We ran PBEsol+SOC on Ti2CoIn (F-43m, #216) and found that its density of states within about 0.2 eV of the Fermi level is 0.860 states/eV per atom, its largest spin moment on one atom is 1.111 μB and its largest orbital moment on one atom, in size is 0.035 μB. We ran DFT-r2SCAN on MgGeSbAsO8 (Cm, #8) and found that its formation energy is -1.66 eV per atom. We ran PBEsol+D3(BJ) on ordered Mg0.8Zn0.2O (I4/mmm, #139) and found that its hole mass (harmonic mean over directions) is 0.836 m_e. We ran DFT-r2SCAN on MnGaGe (P4/nmm, #129) (-2.4% [100] uniaxial strain) and found that its lowest optical phonon at the zone centre (negative if imaginary) is 88.42 cm⁻¹. We ran vdW-DF2 on NiAuPb2 (P-3m1, #164) (biaxial ε∥ = -3.6%, (10-10) plane) (remark: doubtful) and found that its energy relative to the unstrained cell is 13.03 meV/atom. We ran MACE-MPA-0+D3(BJ) (machine-learned potential) on Sb4Se4TeS (P2/m, #10) (biaxial ε∥ = -1%, (001) plane) (remark: without LO-TO splitting) and found that its highest zone-center phonon frequency is 211 cm⁻¹. We ran BEEF-vdW on SrIn3 (R-3m, #166) (remark: doubtful: it relaxed to a cell whose proportions differ from the given one's by over 8%) and found that its formation energy is -0.25 eV per atom. We ran r2SCAN+D4 on α-boron (biaxial ε∥ = +2.4%, (0001) plane) and found that its energy relative to the unstrained cell is 13.98 meV/atom and its mean in-plane stress, positive in tension is 12.28 GPa. We ran DFT-PBEsol on NaPbSb (P4/nmm) and found that its density of states within about 0.2 eV of the Fermi level is 0.201 states/eV per atom, its shear modulus (Hill average) is 2.31 GPa, its Young's modulus (Hill average) is 6.68 GPa, its elastic constant C11 is 24.39 GPa, its elastic constant C12 is 19.50 GPa and its elastic constant C13 is 18.46 GPa. We ran DFT-HSE06 on Cd2ZnSeSTe (Imm2, #44) and found that its highest zone-centre vibration of the computed cell is 274.4 cm⁻¹ and its energy of mixing from Cd2ZnS2Te and Cd2ZnSe2Te in the I-4m2 structure is 3.288 meV/atom. When In4PAs2Sb (P-4m2) is calculated with HISS, the volume is 28.7 Å³ per atom. We ran DFT-r2SCAN on SrMg2PtGa (I4mm) and found that its density of states within about 0.2 eV of the Fermi level is 0.504 states/eV per atom, its Drude plasma energy (mean over directions) is 5.464 eV, its Drude plasma energy (in the basal plane) is 5.244 eV, its Drude plasma energy (along c) is 5.878 eV, its resistivity times mean free path, ρλ (mean over directions) is 12.70 10⁻¹⁶ Ω m² and its resistivity times mean free path, ρλ (in the basal plane) is 12.94 10⁻¹⁶ Ω m². We ran PET-OMAD-S (machine-learned potential) on ZrGaTl2 (I4/mmm) and found that its shear modulus (Hill average) is 44.97 GPa, its Young's modulus (Hill average) is 114.7 GPa, its elastic constant C11 is 134.2 GPa, its elastic constant C12 is 84.40 GPa, its elastic constant C13 is 49.01 GPa and its elastic constant C33 is 136.7 GPa. We ran DFT-r2SCAN on HfTaIn4 (P4/mmm, #123) and found that its lowest optical phonon at the zone centre (negative if imaginary) is 63.09 cm⁻¹. When In2CF2 (P-3m1, #164) is calculated with r2SCAN0, the volume is 12.7 Å³ per atom. We ran DFT-r2SCAN on RbKAgSb (Ama2, #40) and found that its mean distance from K to its 15 nearest neighbours is 3.983 Å.